Calculated properties

An In atom (bonded to 5 O and 1 H; to 6 O without the defect; 2.14 Å from the defect) at an O vacancy holding two H (charge +2; as one H on metal and a hydroxyl; the missing O was bonded to 2 In and 1 Ga; nearest metals Ga at 1.8 Å, In at 2.1 Å, In at 3.0 Å, Ga at 3.7 Å and Ga at 3.7 Å) in amorphous InGaZnO4 was studied in r²SCAN (remark: not checked against measurements; a learned potential made the glass; without the cell's charged background, about 0.2 eV higher per unit of positive charge; with the core hole its sign may differ), where its initial-state indium 1s core-electron binding energy minus its mean value in the film without defects equals 0.15 eV and its In 1s binding energy shift in the initial-state approximation, relative to the same atom without the defect equals 0.65 eV.